First-principles data

Within B3LYP-D4/C-PCM with no outer waters, [Hf(C2H4NO2)(OH)3(H2O)2](aq) (distorted pentagonal bipyramidal, singlet, ligand bound by 1 O on N and 1 carbonyl O, protonated at amide N; ligand, in any protonation state: acetohydroxamate) is found to have a bond length from Hf to the ligand's O on N of 2.208 Å, a bond length from Hf to the ligand's carbonyl O of 2.273 Å, a shortest Hf–O(hydroxide) distance of 2.030 angstrom, a maximum Hf–OH bond distance of 2.084 angstrom, a distance from Hf to the nearest coordinated water oxygen of 2.326 angstrom and a largest Hf–Ow bond distance of 2.373 angstrom.

the dication [Hf(NH2O)(OH)(H2O)5]²⁺ in water (distorted dodecahedral, singlet, ligand bound by 1 O on N and 1 amine N; ligand, in any protonation state: hydroxylamine) was studied in B3LYP-D4/C-PCM with no outer waters, where its bond length from Hf to the ligand's O on N equals 2.054 Å, its Hf–N(amine) distance equals 2.234 angstrom, its Hf–OH bond length equals 2.012 angstrom, its distance from Hf to the nearest coordinated water oxygen equals 2.263 angstrom and its largest Hf–Ow bond distance equals 2.341 angstrom.